DFT results

With HSE06+D3(BJ), we obtain for a 2D slab of AsP₃ in Pm, monoclinic (2-layer) a computed band gap of 1.8 eV.

Calculations on Ni₃O₄ in I4₁/amd, tetragonal with PBEsol (remark: doubtful) yield an a-axis length of 5.678 Å and a c of 8.026 Å.

With SevenNet-l3i5 (machine-learned potential), we obtain for TaNbNi₂Si₂ in Pmn2₁, orthorhombic a bulk modulus K of 208 GPa.

Calculations on a (001) slab of Sc₃Cu in Pnma, orthorhombic (9.0-Å-thick slab) with r²SCAN yield a mean NN distance of 2.618 Å, a film thickness measured between the outermost atomic centers of 8.441 Å and a smallest interatomic separation of 2.535 Å.

Calculations on a neutral Sb(Ag) center in BaPdAgSb₂ in P4/nmm, tetragonal (supercell of 30 atoms) with r²SCAN yield an average outward movement of the atoms coordinating the defect site of 0.153 Å and a maximum change in position of a host atom of 0.165 Å.

With vdW-DF3-opt1, we obtain for H substituting for O in anti-CdI2-type Ti2O in P-3m1 (1 in 9) a N(E) within ~0.4 eV of EF of 0.524 states/eV per atom.

With PBEsol, we obtain for a neutral Ti vacancy in Ag2CuTiS4 in I-42m (40-atom cell, from the pure elements) an E_f of 5.9 eV.

Calculations on Ti₅In₄Ga in P4/mmm, tetragonal with PBEsol yield a ΔHf of -0.3 eV/atom.

With r²SCAN, we obtain for a (0001) film of Pt2Cu (about 13 Å thick, with Au for the outermost Pt) (remark: doubtful) a workfunction of 5.0 eV.

Calculations on a (10-11) film of SrO (about 15 Å thick, with S for the outermost O) with r2SCAN-L yield an ionization energy of 6.5 eV.

With r²SCAN, we obtain for a neutral Sn(Pb) center (site 1 of 4) in Pb₅Sn₃S₈ in Pmm2, orthorhombic (32-atom simulation cell, with respect to the elemental phases) an E_f of 0.6 eV.

Calculations on a (010) slab of Rb₄IrO₄ in C2/m, monoclinic (6.5-Å-thick slab) with HSE03 yield a net magnetic moment μ of 0.3 μB/atom.